La2BiSbO8 [C2] by rSCAN (remark: doubtful: it includes the strain energy of another functional's geometry) -> alloy formation enthalpy from the C2/c parent compounds LaBiO4 and LaSbO4 6.783 meV atom⁻¹